Calculated properties

* alpha-boric oxide in No. 152: r2SCAN optical permittivity ε_opt 2.74
* Ag5H2F12 in No. 12: HSE06, on the structure from r2SCAN optical permittivity ε_opt 3.04
* Ba2HfReN5 in Pnma: r2SCAN optical permittivity ε_opt 6.90, frequency of the lowest-lying optic mode at the zone centre 16 cm-1, highest Γ-point phonon frequency including LO–TO splitting 1004 cm-1
* Si3O4N2H2 in No. 121: r2SCAN optical permittivity ε_opt 2.15